Relaxed structures from a DFT study of Sn on In's site at the In core of the 30° Shockley partial in InP (F-43m)

They can include metastable forms and reference structures, such as a clean host or a free molecule. Learned potentials proposed many of the starting structures, and made any amorphous part.

The defect in the dipole's cell (In287P288Sn, charge -1), relaxed in r2SCAN:
576
Lattice="22.3452 -20.4671 0.9988 21.172 20.4671 -0.9253 0 0 16.707" pbc="T T T"
P 13.005 9.791 -0.401
P 27.513 9.778 -0.254
In 15.431 10.637 -0.278
In 29.91 10.638 -0.344
P 15.462 13.203 -0.259
P 17.895 6.386 -0.225
P 25.143 6.372 -0.192
In 20.312 7.225 -0.188
In 27.545 7.225 -0.247
P 20.285 9.781 -0.206
In 22.697 10.628 -0.201
P 22.7 13.184 -0.163
In 17.89 14.038 -0.174
In 25.105 14.036 -0.197
In 17.968 3.833 -0.15
In 25.21 3.817 -0.124
P 17.966 16.597 -0.083
P 25.132 16.59 -0.114
In 20.389 17.47 -0.06
In 15.859 0.439 0.041
In 22.944 0.412 0.028
P 13.522 -0.483 0.145
In 20.702 -2.986 0.174
In 27.978 -2.995 0.249
In 13.55 -3.035 0.297
P 30.529 -7.226 0.396
P 32.98 -3.733 0.381
In 11.178 -6.567 0.486
In 32.948 -6.321 0.49
P 11.227 -4.053 0.498
P 8.74 -7.289 0.62
In 6.349 -3.006 0.741
In 35.428 -2.926 0.855
P 6.393 -0.444 0.874
In 4.061 0.469 0.99
P 42.952 -0.437 1.09
In 40.557 0.428 1.152
P 4.405 3.003 1.243
P 35.688 -0.399 1.289
In 6.861 3.831 1.307
P 6.921 6.39 1.421
In 35.928 3.87 1.508
P 9.973 -0.639 1.646
P 35.971 6.424 1.553
In 9.361 7.205 1.62
P 11.891 2.921 1.721
P 33.515 3.133 1.674
In 31.134 7.301 1.719
P 31.13 9.841 1.736
In 11.794 10.672 1.668
In 14.301 3.823 1.849
P 14.243 6.381 1.766
P 28.759 6.384 1.833
P 16.652 9.788 1.82
In 26.311 10.629 1.842
In 28.825 3.824 1.893
P 21.525 6.376 1.907
In 16.666 7.228 1.852
In 23.934 7.223 1.897
P 23.904 9.779 1.885
In 19.073 10.63 1.88
P 19.093 13.189 1.916
P 26.305 13.183 1.877
In 21.507 14.044 1.934
P 31.277 -0.446 1.987
P 19.186 2.974 1.96
P 26.427 2.97 1.966
In 21.596 3.82 1.977
P 21.568 16.602 2.024
In 23.98 17.469 2
P 24.163 -0.446 2.125
In 12.245 0.411 2.148
In 19.352 0.425 2.14
In 26.554 0.418 2.104
In 21.93 -16.62 2.243
P 16.953 -0.429 2.19
P 19.519 -17.482 2.284
P 22.003 -14.063 2.332
In 24.421 -13.212 2.34
In 21.993 -6.395 2.343
P 21.924 -3.841 2.268
In 17.104 -2.981 2.303
In 24.335 -2.997 2.278
In 33.543 0.654 2.279
In 17.199 -13.194 2.395
P 24.443 -10.653 2.372
P 17.201 -10.642 2.425
In 19.61 -9.795 2.376
In 26.865 -9.81 2.419
P 19.582 -7.241 2.36
P 26.855 -7.249 2.388
In 14.755 -6.404 2.449
P 14.712 -3.85 2.41
P 29.231 -3.838 2.363
In 31.648 -2.949 2.403
In 29.277 -6.398 2.464
In 9.964 -3.102 2.483
P 31.727 -10.684 2.564
In 12.376 -9.815 2.568
P 12.359 -7.268 2.611
P 34.163 -7.216 2.604
In 7.534 -6.438 2.717
In 36.6 -6.407 2.827
P 7.56 -3.888 2.779
In 7.822 0.428 2.809
P 36.666 -3.846 2.918
In 39.113 -3.015 3.014
P 2.975 -0.439 3.098
In 0.589 0.436 3.15
P 39.403 -0.468 3.239
In 37.023 0.366 3.355
P 8.132 2.928 3.379
P 37.104 2.953 3.564
P 10.583 6.309 3.73
In 34.778 7.27 3.655
In 10.591 3.722 3.751
In 32.384 3.986 3.8
P 32.349 6.513 3.797
In 12.999 7.21 3.837
P 13.005 9.786 3.774
In 29.922 10.663 3.836
In 27.553 7.237 3.921
P 27.524 9.792 3.921
In 15.432 10.628 3.902
P 15.461 13.192 3.924
P 15.526 2.97 3.975
P 30.042 2.971 3.97
In 17.95 3.818 4.031
In 25.218 3.825 4.046
P 17.886 6.376 3.953
P 25.151 6.38 3.984
In 20.304 7.223 3.989
P 20.285 9.781 3.971
In 22.698 10.634 3.975
P 22.714 13.194 4.013
In 17.885 14.034 4.009
In 25.123 14.053 3.979
In 30.14 0.395 4.123
P 22.819 2.97 4.072
P 17.953 16.592 4.107
P 25.19 16.614 4.062
In 20.373 17.46 4.124
P 20.585 -0.438 4.219
P 27.75 -0.449 4.211
In 15.66 0.424 4.239
In 22.976 0.419 4.208
P 23.127 -17.473 4.328
In 25.55 -16.613 4.337
In 18.32 -16.625 4.387
P 25.628 -14.055 4.433
In 20.8 -13.207 4.427
P 23.208 -7.243 4.438
P 18.319 -3.842 4.384
P 25.564 -3.846 4.383
In 20.72 -2.99 4.353
In 27.981 -2.995 4.424
P 13.223 -0.437 4.371
P 18.391 -14.064 4.468
In 28.055 -13.21 4.501
P 20.814 -10.649 4.462
P 28.09 -10.646 4.518
In 16.005 -9.798 4.525
In 23.229 -9.801 4.458
P 15.978 -7.249 4.52
In 18.38 -6.394 4.452
In 25.627 -6.403 4.465
P 32.991 -3.726 4.546
In 13.479 -2.985 4.477
P 13.605 -10.657 4.62
In 30.519 -9.798 4.632
P 30.533 -7.221 4.57
In 11.115 -6.356 4.672
In 32.952 -6.315 4.662
P 11.061 -3.768 4.692
P 8.733 -7.255 4.799
In 6.435 -3 4.91
In 35.46 -2.976 5.011
P 6.734 -0.441 5.003
In 4.29 0.428 5.138
In 33.604 0.657 5.097
P 42.906 -0.448 5.289
In 40.53 0.43 5.361
P 4.44 2.983 5.41
P 35.845 -0.472 5.469
In 6.882 3.815 5.463
P 6.932 6.379 5.585
In 35.961 3.905 5.66
P 35.984 6.448 5.733
In 9.365 7.205 5.788
In 11.794 10.67 5.842
P 11.841 2.883 5.927
P 33.576 3.103 5.86
P 14.229 6.359 5.948
In 31.139 7.3 5.899
P 31.13 9.839 5.914
In 14.271 3.793 6.039
In 28.817 3.835 6.032
P 28.759 6.392 6.006
In 16.655 7.216 6.03
P 16.648 9.779 6.001
In 26.307 10.625 6.015
P 19.188 2.975 6.131
P 26.426 2.971 6.141
In 21.596 3.822 6.146
P 21.525 6.376 6.081
In 23.932 7.224 6.069
P 23.901 9.778 6.06
In 19.07 10.625 6.058
P 19.094 13.185 6.094
P 26.299 13.177 6.059
In 21.509 14.043 6.108
P 31.494 -0.371 6.213
P 21.574 16.602 6.196
In 23.985 17.478 6.161
P 16.967 -0.438 6.287
P 24.171 -0.442 6.316
In 19.36 0.425 6.277
In 26.563 0.419 6.289
In 21.93 -16.612 6.424
P 19.52 -17.478 6.463
P 22.003 -14.055 6.51
In 24.419 -13.198 6.519
P 24.447 -10.64 6.549
P 19.585 -7.235 6.545
In 21.997 -6.392 6.524
P 14.71 -3.858 6.537
P 21.93 -3.837 6.454
P 29.261 -3.815 6.532
In 17.101 -2.988 6.458
In 24.342 -2.994 6.458
In 17.216 -13.184 6.569
P 17.207 -10.633 6.61
In 19.616 -9.79 6.556
In 26.871 -9.797 6.598
P 26.867 -7.235 6.564
In 14.759 -6.41 6.605
In 29.291 -6.381 6.638
In 31.679 -2.907 6.568
In 12.099 0.398 6.566
P 31.727 -10.684 6.738
In 12.376 -9.821 6.698
P 12.361 -7.275 6.698
P 34.161 -7.219 6.778
In 7.528 -6.45 6.91
In 9.928 -3.098 6.92
In 36.6 -6.42 7.011
P 7.53 -3.905 7.001
P 36.662 -3.859 7.106
In 39.102 -3.007 7.202
P 3.004 -0.427 7.195
In 7.683 0.448 7.233
In 0.61 0.437 7.285
P 39.354 -0.453 7.45
In 36.99 0.46 7.534
P 8.088 2.966 7.58
P 9.931 -0.63 7.749
P 37.119 3.009 7.738
In 34.77 7.296 7.826
In 10.562 3.743 7.944
In 32.36 3.931 7.926
P 10.574 6.324 7.909
P 32.36 6.471 7.968
In 12.995 7.216 8.013
P 13.004 9.792 7.951
In 29.91 10.639 8.016
P 15.556 2.973 8.148
P 30.009 3.008 8.143
P 17.893 6.387 8.13
In 27.541 7.23 8.094
P 20.284 9.781 8.148
P 27.512 9.782 8.097
In 15.432 10.632 8.083
P 15.463 13.198 8.11
In 30.189 0.462 8.241
P 22.806 2.967 8.246
In 17.966 3.835 8.203
In 25.204 3.823 8.216
P 25.14 6.376 8.159
In 20.31 7.226 8.164
In 22.696 10.628 8.152
P 22.7 13.184 8.191
In 17.889 14.04 8.185
In 25.105 14.035 8.156
P 25.133 16.589 8.241
P 17.963 16.602 8.284
In 20.389 17.468 8.301
P 20.54 -0.432 8.398
P 27.811 -0.436 8.375
In 15.857 0.44 8.394
In 22.943 0.415 8.383
P 23.135 -17.474 8.5
In 25.561 -16.614 8.499
In 20.703 -2.984 8.528
P 13.521 -0.483 8.498
In 18.353 -16.611 8.571
P 18.399 -14.054 8.648
P 25.631 -14.056 8.6
In 20.809 -13.2 8.608
P 20.822 -10.643 8.64
In 23.236 -9.795 8.637
P 23.219 -7.237 8.615
In 18.366 -6.387 8.629
In 25.638 -6.394 8.641
P 18.297 -3.832 8.562
P 25.583 -3.835 8.559
In 28.004 -2.988 8.594
In 28.061 -13.222 8.669
P 28.09 -10.655 8.693
In 15.99 -9.789 8.701
P 15.958 -7.236 8.7
P 30.526 -7.227 8.748
P 32.968 -3.747 8.724
In 13.549 -3.036 8.65
P 13.577 -10.621 8.797
In 30.517 -9.804 8.808
In 11.179 -6.567 8.84
In 32.947 -6.337 8.841
P 11.227 -4.053 8.851
P 8.74 -7.288 8.977
In 6.35 -3.005 9.095
In 35.417 -3.011 9.18
P 6.396 -0.443 9.231
In 4.065 0.47 9.35
P 42.951 -0.439 9.461
In 40.558 0.429 9.536
P 35.715 -0.454 9.573
P 4.406 3.005 9.599
In 6.861 3.832 9.662
In 35.99 3.922 9.845
P 6.922 6.39 9.775
P 35.974 6.458 9.902
P 9.975 -0.639 9.996
In 33.549 0.671 9.99
P 33.565 3.153 10.039
In 9.361 7.205 9.974
In 11.795 10.67 10.022
P 11.891 2.921 10.075
P 14.243 6.382 10.12
In 31.146 7.282 10.069
P 31.134 9.825 10.089
In 14.301 3.823 10.203
In 28.786 3.856 10.219
P 28.755 6.405 10.181
In 16.666 7.227 10.209
In 23.931 7.225 10.248
P 16.652 9.787 10.181
P 23.903 9.78 10.238
In 19.073 10.629 10.235
In 26.309 10.629 10.194
P 26.306 13.183 10.23
P 19.184 2.974 10.312
P 26.41 2.97 10.309
In 21.593 3.822 10.327
P 21.523 6.376 10.26
P 19.094 13.188 10.272
In 21.508 14.042 10.289
P 31.372 -0.438 10.403
In 26.573 0.419 10.442
P 21.571 16.6 10.381
In 23.982 17.468 10.355
P 16.949 -0.43 10.542
P 24.179 -0.442 10.47
In 12.245 0.411 10.502
In 19.347 0.425 10.491
In 21.941 -16.616 10.603
P 21.931 -3.836 10.62
In 24.343 -2.993 10.629
P 19.528 -17.479 10.651
P 22.006 -14.058 10.689
In 17.213 -13.182 10.746
In 24.425 -13.207 10.695
P 24.448 -10.647 10.727
In 19.614 -9.789 10.729
P 19.586 -7.235 10.713
P 26.863 -7.239 10.742
In 21.998 -6.391 10.696
P 29.251 -3.821 10.718
In 17.102 -2.982 10.656
P 17.204 -10.633 10.778
In 26.87 -9.802 10.773
In 14.754 -6.406 10.803
In 29.286 -6.389 10.819
P 14.71 -3.852 10.764
In 9.965 -3.102 10.837
In 31.686 -2.987 10.783
P 31.726 -10.683 10.918
In 12.376 -9.819 10.92
P 12.359 -7.272 10.964
P 34.16 -7.217 10.96
In 7.534 -6.435 11.071
P 7.561 -3.886 11.133
In 36.593 -6.397 11.189
In 7.828 0.429 11.163
P 36.64 -3.828 11.289
In 39.089 -3.003 11.368
P 2.978 -0.44 11.455
In 0.593 0.436 11.512
P 39.296 -0.442 11.589
In 36.918 0.461 11.714
P 8.134 2.929 11.733
P 37.093 3.013 11.932
In 34.772 7.26 12.02
In 10.593 3.723 12.105
P 10.584 6.31 12.084
P 32.353 6.46 12.145
P 13.006 9.789 12.13
In 32.326 3.922 12.154
In 13 7.212 12.191
In 29.923 10.661 12.184
P 15.527 2.969 12.329
P 29.974 3.01 12.312
P 17.887 6.374 12.308
P 25.147 6.381 12.335
In 20.305 7.221 12.344
In 27.546 7.242 12.277
P 20.287 9.779 12.325
P 27.523 9.795 12.274
In 15.429 10.638 12.258
In 22.699 10.632 12.33
P 15.455 13.206 12.284
In 25.125 14.051 12.333
P 22.813 2.969 12.422
In 17.951 3.816 12.385
In 25.209 3.828 12.396
P 22.716 13.192 12.367
In 17.883 14.04 12.358
P 25.193 16.612 12.416
P 27.772 -0.44 12.548
In 22.971 0.418 12.547
In 30.144 0.473 12.464
P 17.945 16.6 12.452
In 20.368 17.462 12.475
P 20.581 -0.44 12.566
In 15.659 0.424 12.593
P 23.131 -17.474 12.688
In 18.333 -16.611 12.75
In 25.553 -16.611 12.694
P 18.318 -3.844 12.737
P 25.571 -3.84 12.735
In 20.718 -2.992 12.703
P 13.222 -0.438 12.725
P 18.389 -14.054 12.826
P 25.628 -14.054 12.788
In 20.801 -13.202 12.783
P 20.814 -10.644 12.816
In 23.23 -9.797 12.812
P 23.211 -7.239 12.791
In 18.377 -6.398 12.805
In 25.631 -6.399 12.819
In 13.479 -2.986 12.83
In 27.989 -2.988 12.779
In 28.055 -13.21 12.855
P 28.089 -10.646 12.872
In 16 -9.804 12.88
P 15.975 -7.254 12.874
P 30.529 -7.223 12.928
P 32.982 -3.743 12.929
P 13.599 -10.667 12.975
In 30.517 -9.799 12.986
In 11.115 -6.358 13.026
In 32.95 -6.33 13.026
P 11.061 -3.769 13.046
P 8.734 -7.257 13.151
In 6.437 -2.999 13.264
In 35.426 -2.911 13.375
P 6.739 -0.441 13.356
In 4.296 0.428 13.491
P 42.875 -0.444 13.631
P 35.594 -0.359 13.741
In 40.489 0.43 13.697
P 4.444 2.983 13.765
In 6.885 3.817 13.817
P 6.933 6.38 13.938
In 35.907 3.88 14.053
P 35.961 6.428 14.099
In 9.366 7.207 14.141
P 33.507 3.056 14.206
In 31.138 7.292 14.241
In 11.796 10.672 14.198
P 11.843 2.883 14.281
P 14.23 6.36 14.302
P 31.13 9.833 14.258
In 14.272 3.793 14.393
In 28.791 3.845 14.426
P 21.526 6.374 14.436
P 28.753 6.398 14.359
In 16.656 7.216 14.383
In 23.934 7.221 14.426
P 16.649 9.78 14.352
P 23.902 9.776 14.415
In 19.071 10.626 14.409
In 26.308 10.623 14.372
P 19.095 13.187 14.442
P 26.3 13.175 14.413
P 31.358 -0.402 14.534
P 19.191 2.973 14.486
P 26.407 2.969 14.49
In 21.599 3.82 14.503
In 21.51 14.043 14.459
P 21.574 16.603 14.544
In 23.985 17.478 14.511
P 16.968 -0.439 14.64
In 19.361 0.423 14.629
In 26.54 0.416 14.618
P 24.152 -0.448 14.655
P 19.511 -17.482 14.824
In 21.924 -16.614 14.78
P 21.924 -3.842 14.806
In 17.101 -2.99 14.812
In 24.335 -2.999 14.809
P 21.998 -14.058 14.865
In 17.197 -13.198 14.93
In 24.415 -13.201 14.873
P 24.443 -10.643 14.903
In 19.607 -9.797 14.911
P 19.58 -7.242 14.898
P 26.861 -7.24 14.919
In 21.992 -6.398 14.877
P 14.71 -3.86 14.89
P 29.241 -3.823 14.895
In 12.099 0.397 14.921
P 17.198 -10.645 14.965
In 26.867 -9.802 14.953
In 14.759 -6.413 14.96
In 29.284 -6.389 14.997
In 31.658 -2.936 14.952
P 31.728 -10.683 15.091
In 12.376 -9.825 15.055
P 12.36 -7.279 15.052
P 34.162 -7.217 15.139
Sn 33.617 0.658 15.193
In 7.528 -6.451 15.261
In 9.929 -3.097 15.273
In 36.59 -6.381 15.362
P 7.531 -3.906 15.354
P 36.639 -3.813 15.462
P 2.999 -0.426 15.54
In 39.093 -3.008 15.55
In 0.603 0.436 15.622
In 7.684 0.448 15.587
P 39.315 -0.455 15.783
In 36.924 0.402 15.87
P 8.09 2.967 15.934
P 9.932 -0.63 16.105
P 37.086 2.97 16.102
In 34.763 7.291 16.2
In 10.563 3.744 16.297
In 32.349 3.965 16.301
P 10.575 6.325 16.262
P 32.343 6.497 16.323
In 12.996 7.216 16.367
P 15.558 2.972 16.502
P 30.004 2.985 16.493
In 30.094 0.42 16.599
P 22.809 2.965 16.604
P 27.723 -0.451 16.721
P 20.54 -0.434 16.751
P 23.135 -17.476 16.851
In 18.311 -16.625 16.923
In 25.56 -16.615 16.851
P 18.296 -3.834 16.915
P 25.563 -3.848 16.912
P 18.386 -14.066 17.003
P 25.631 -14.058 16.953
In 20.796 -13.21 16.961
In 28.062 -13.223 17.022
P 20.814 -10.652 16.993
P 28.091 -10.656 17.046
In 23.228 -9.804 16.991
P 23.209 -7.247 16.969
In 18.364 -6.39 16.983
In 25.627 -6.405 16.996
In 15.987 -9.792 17.058
P 15.957 -7.239 17.054
P 13.576 -10.625 17.154
In 30.518 -9.803 17.162
